Simulation summary

rhombohedral Co2NiGe2 in R3m, No. 160, +0.8% uniaxial strain along [11-20] by r²SCAN -> unit cell dimension a 3.873 Å, unit-cell parameter c 13.52 Å, density 9.071 g/cm^3, avg. NN distance rNN 2.348 Å, shortest Ni nearest-neighbour distance 2.354 Å, first-shell Ni bond distance (max.) 2.987 Å
rhombohedral Ba3Cd3SbAs2H3 in R3, No. 146, on the lattice of Ba3Mg3SbAs2H3 by HSE -> theoretical minimum direct energy gap 1.849 eV
HfReSn2S8 in C2/m by HSEsol+SOC -> density of states within about 0.4 eV of the Fermi energy 0.267 states/eV per atom
orthorhombic SrCaPt2Ga in Imm2, No. 44, -1% biaxial strain in the (010) plane by SevenNet-0 (machine-learned potential) -> mean atomic volume 22.7 Å³/atom
hexagonal WMo3Se8 in P-6m2, No. 187, +1.5% uniaxial strain along [11-20] by GFN1-xTB (tight binding) (remark: doubtful: it relaxed to a cell whose proportions differ from the given one's by over 8%) -> lowest optical-branch frequency at the BZ center (negative for an imaginary mode) 11.33 1/cm
Co8Al3C in P422 by GGA-PBEsol -> lowest optical-branch frequency at the BZ center (negative for an imaginary mode) 58.28 1/cm
monoclinic Sn2STe3 in Cm, No. 8 by optB86b-vdW (remark: doubtful: it includes the strain energy of another functional's geometry) -> ΔHf -0.10 eV per atom
BaAgAl2Si in Imm2 by r²SCAN -> density of states within about 0.2 eV of the Fermi energy 0.254 states/eV per atom
monoclinic ScGe2SbSe2S3 in Cm, No. 8 by DFT-LDA (remark: doubtful: it includes the strain energy of another functional's geometry) -> energy relative to the composition-weighted average of ScGe2SbSe5 and ScGe2SbS5 in their Cm forms 6.508 meV atom⁻¹
In4N2PSb in P3m1, -2% biaxial strain in the (0001) plane by HSE -> theoretical electronic band gap 0.00 eV
monoclinic Ca2PbCl6 in C2/m, No. 12 by r2SCAN+rVV10 -> mean atomic volume 26.9 Å³/atom
monoclinic MgLa2TiO6 in C2/m, No. 12 by rVV10 -> theoretical minimum direct energy gap 3.327 eV